First-principles data

## a-InGaO (In:Ga = 2:1), O atom (bonded to 1 In and 2 Ga; 3.75 Å from the defect) at an O vacancy (charge 0; the missing O was bonded to 2 In and 1 Ga; nearest metals Ga at 1.6 Å, In at 1.9 Å, In at 2.6 Å, Ga at 3.1 Å and In at 3.6 Å)
HSE06 on r2SCAN geometries results
remark: such values missed their lab check; a learned potential made the glass; the sign means little, as η is near 1
nuclear quadrupole coupling constant C_Q of ¹⁷O: 4.60 MHz

## a-GaZnO (Ga:Zn = 1:5), O atom (bonded to 1 Ga and 2 Zn; 2.64 Å from the defect) at an O vacancy with one H 2.3 Å away (charge -1; as H on metal; the missing O was bonded to 2 Ga and 1 Zn; the metals nearest to the vacant site are Ga at 1.6 Å, Ga at 1.8 Å, Zn at 2.5 Å, Zn at 2.9 Å and Zn at 3.3 Å)
HSE06 on r2SCAN geometries results
remark: such values missed their lab check; a learned potential made the glass; metals trap two of the electrons, and in HSE06 such forms are almost never as stable as charge +1
nuclear quadrupole coupling constant C_Q of ¹⁷O: 5.00 MHz

## amorphous InGaZnO_x (In/Ga/Zn molar ratio 2/3/1), O atom (bonded to 1 In and 2 Ga; 2.98 Å from the defect) at interstitial H (charge -1; as H on metal; nearest metals Ga at 1.7 Å, In at 1.9 Å, Ga at 2.8 Å, Ga at 3.0 Å and Ga at 3.0 Å)
HSE06 on r2SCAN geometries results
remark: such values missed their lab check; a learned potential made the glass; usually not the lowest form at this charge; the sign means little, as η is near 1
nuclear quadrupole coupling constant C_Q of ¹⁷O: -3.53 MHz

## a-GaZnO (Ga:Zn = 1:2), O atom (bonded to 1 Ga and 2 Zn; 2.81 Å from the defect) at interstitial H (charge +1; as a hydroxyl; nearest metals Ga at 2.3 Å, Zn at 2.4 Å, Ga at 2.4 Å, Ga at 2.6 Å and Zn at 2.7 Å)
r²SCAN results
remark: such values missed their lab check; a learned potential made the glass
nuclear quadrupole coupling constant C_Q of ¹⁷O: 4.71 MHz
electric field gradient asymmetry parameter: 0.38

## amorphous In-Ga-Zn oxide (In:Ga:Zn = 3:2:1), O atom (bonded to 1 In and 2 Ga; 3.09 Å from the defect) at interstitial H (charge +1; as a hydroxyl; nearest metals Ga at 2.4 Å, Zn at 2.7 Å, In at 2.7 Å, Ga at 2.8 Å and In at 3.2 Å)
r²SCAN results
remark: such values missed their lab check; a learned potential made the glass
nuclear quadrupole coupling constant C_Q of ¹⁷O: 5.46 MHz
electric field gradient asymmetry parameter: 0.38

## amorphous InGaZnO_x (In/Ga/Zn molar ratio 5/1/3), O atom (bonded to 2 In and 2 Zn; 4.00 Å from the defect) at interstitial H (charge -1; as H on metal; nearest metals In at 1.8 Å, In at 2.0 Å, Zn at 2.5 Å, Zn at 2.7 Å and In at 2.9 Å)
HSE06 on r2SCAN geometries results
remark: such values missed their lab check; a learned potential made the glass; usually not the lowest form at this charge
nuclear quadrupole coupling constant C_Q of ¹⁷O: 3.70 MHz

## amorphous InGaZnO_x (In/Ga/Zn molar ratio 1/4/1), O atom (bonded to 1 In and 2 Ga at 1.84 to 2.12 Å), defect-free, quenched sample 5
LAK on r2SCAN geometries results
remark: such values missed their lab check; a learned potential made the glass
nuclear quadrupole coupling constant C_Q of ¹⁷O: 5.32 MHz

## amorphous In-Zn oxide (In:Zn = 1:1), O atom (neighbours Zn at 1.85 Å (which has 3 O), Zn at 2.01 Å (4 O), Zn at 2.07 Å (4 O), In at 2.09 Å (5 O); 3.67 Å from the defect) at an O vacancy (charge +2; the missing O was bonded to 1 In and 2 Zn; nearest metals Zn at 2.0 Å, In at 2.1 Å, Zn at 2.4 Å, Zn at 3.4 Å and Zn at 3.4 Å)
LAK on r2SCAN geometries results
remark: such values missed their lab check; a learned potential made the glass; includes a lasting rearrangement of the glass; the sign means little, as η is near 1
nuclear quadrupole coupling constant C_Q of ¹⁷O: -2.72 MHz
electric field gradient asymmetry parameter: 0.97

## amorphous In-Ga oxide (In:Ga = 1:5), O atom (bonded to 3 Ga; 2.62 Å from the defect) at an O vacancy holding two H (charge 0; as two H on metals; the missing O was bonded to 3 Ga; nearest metals Ga at 1.9 Å, Ga at 1.9 Å, Ga at 2.1 Å, Ga at 3.1 Å and Ga at 3.6 Å)
r²SCAN results
remark: such values missed their lab check; a learned potential made the glass
nuclear quadrupole coupling constant C_Q of ¹⁷O: 5.37 MHz
electric field gradient asymmetry parameter: 0.08

## a-InZnO (In:Zn = 1:2), O atom (bonded to 1 In and 3 Zn; 2.96 Å from the defect) at interstitial H (charge -1; as a hydroxyl; nearest metals Zn at 2.2 Å, Zn at 2.4 Å, Zn at 2.5 Å, Zn at 2.5 Å and Zn at 2.6 Å)
r²SCAN results
remark: such values missed their lab check; a learned potential made the glass; it may ionize in a larger cell; metals trap two of the electrons, and in HSE06 such forms are almost never as stable as charge +1; includes a lasting rearrangement of the glass
nuclear quadrupole coupling constant C_Q of ¹⁷O: -2.70 MHz
electric field gradient asymmetry parameter: 0.86

## a-GaZnO (Ga:Zn = 1:1), O atom (bonded to 2 Ga and 1 Zn; 2.70 Å from the defect) at interstitial H (charge -1; as a hydroxyl; nearest metals Zn at 2.2 Å, Zn at 2.3 Å, Ga at 2.4 Å, Ga at 2.5 Å and Zn at 2.6 Å)
HSE06 on r2SCAN geometries results
remark: such values missed their lab check; a learned potential made the glass; metals trap two of the electrons; includes a lasting rearrangement of the glass; the sign means little, as η is near 1
nuclear quadrupole coupling constant C_Q of ¹⁷O: -5.39 MHz

## a-GaZnO (Ga:Zn = 5:1), O atom (bonded to 3 Ga at 1.83 to 1.93 Å), defect-free, quenched sample 3
LAK on r2SCAN geometries results
remark: such values missed their lab check; a learned potential made the glass
nuclear quadrupole coupling constant C_Q of ¹⁷O: 5.25 MHz